Computed values

Within r2SCAN, Ca2Cu2S3 (space group P63/mmc) is found to have a ρ_calc of 3.82 g/cm3, a signed distance to the hull of all other phases (positive above) of 39 meV atom⁻¹ and a cohesive energy (E_coh) of 4.43 eV/atom.